DFT results

Q: What does PBE0-D3(BJ)//ωB97X-D3(BJ) give for the dissociative (e,2e) reaction of gas-phase TaCl4(NC4H8) leading to neutral TaCl3(NC4H8) and the Cl⁺ ion (ligand: pyrrolidino) (remark: not checked against measurements)?
A: The 0 K thermochemical limit for the reaction is 16.87 eV.

Task: estimate the PBEsol on r2SCAN+rVV10 geometries result for a free-standing (011) film of 8 cation layers cut from polar orthorhombic (Pca21) ZrO2 (polar axis c, with 1 NH3 taken up on each face per 38 Å² cell) (remark: not checked against measurements; includes the effect of the field from its faces' net charge; it may have no barrier to the lower form; only metastable).
Answer: slab energy in excess of the bulk crystal and free NH3 at 0 K, divided by the total area of both surfaces 1.107 J m⁻² and total energy referenced to the bulk monoclinic (P21/c) crystal and isolated NH3 molecules at T = 0 K 379.2 meV per cation

Q: What does PBE0-D3(BJ) give for the gas-phase reaction Al(NEt2)3 + NH3 → Al(NH2)(NEt2)2 + HNEt2 (remark: not checked against measurements; the saddle lies below the separated products; the reactants first form a complex; the barrier from the reactants' complex may be much higher)?
A: The ΔH^‡ at 298 K for one step, referenced to isolated reactants is -41.2 kJ/mol and the ΔS‡ (298 K, 1 bar), one step, relative to separated reactants is -172 J/(mol K).

Q: What does scalar-relativistic Hartree-Fock give for an isolated pair of neutral Ti and Re atoms (lowest electronic state found, relative to the separate atoms) (remark: not checked against measurements; lacks spin-orbit coupling, which matters here)?
A: The V(r = 1 Å) is 133.8 eV, the V(r = 1.1 Å) is 81.76 eV, the V(r = 1.2 Å) is 50.26 eV, the V(r = 1.3 Å) is 31.05 eV, the V(r = 1.4 Å) is 19.65 eV and the V(r = 1.5 Å) is 13.26 eV.

Task: estimate the detailed balance with unit sticking on r2SCAN+rVV10//rev-vdW-DF2 result for SiH4* on Si-terminated IrSi(011) (setting with b < a < c) (remark: the same calculation in rev-vdW-DF2 missed its lab check on binding energies; some starts fell apart, so it may be short-lived).
Answer: lg(k_des/s⁻¹) at T = 200 °C 11.2, lg(k_des/s⁻¹) at T = 300 °C 11.5 and lg(k_des/s⁻¹) at T = 400 °C 11.7

Task: estimate the rev-vdW-DF2 result for the band of the symmetric B-H stretch of BH2 bonded to two Si (one mode per cell) at the reacting site after the step BH3(g) + H* → BH2* + H2(g) (at a surface Si atom) on H-terminated Si(001)-(2×1) (supercell cross-section 2.4 nm²) (remark: the product may have lower forms).
Answer: average length of the stretching bonds 1.213 Å

Task: estimate the GGA-PBEsol result for random substitution of molybdenum by silicon in Mo2N in I41/amd (concentration 18% on the molybdenum sublattice, 12.0 per 100 sites overall) (remark: the perfect host distorts too; even the perfect host changes shape in PBEsol, so it may not keep this structure; a cell changed shape, which a film might not allow).
Answer: root mean square deviation (RMSD) of atomic positions from the lattice sites 0.22 Å and largest principal strain against the perfect crystal at equal volume (in any cell, uncertain by up to 2 points) 5.2 %

Q: What does B2GP-PLYP-D3(BJ)//ωB97X-D3(BJ) give for the gas-phase dissociative ionization e⁻ + RuBr2(CO)2 → RuBr2(CO) + CO⁺ + 2 e⁻ (remark: not checked against measurements)?
A: The 0 K thermochemical limit for the reaction is 15.98 eV.